Computed values

According to r²SCAN+rVV10, hexagonal Ta$_{2}$Sn$_{3}$O$_{6}$ in P6$_{3}$/mcm has a contrast of the reflectance between polarisations at 633 nm of 71 points.
At the Boltzmann equation in the hybrid HSE06 level, tetragonal AlGaHgSiAs$_{4}$ in I$\bar{4}$ (temperature: 300, grain: 50) shows a mean width of the phonons, as a share of their frequency, at 300 K by the Boltzmann equation in HSE06 of 0.77 % and a share of the lattice thermal conductivity that is tunnelling between modes at 300 K by the Boltzmann equation in HSE06 of 0.86 %.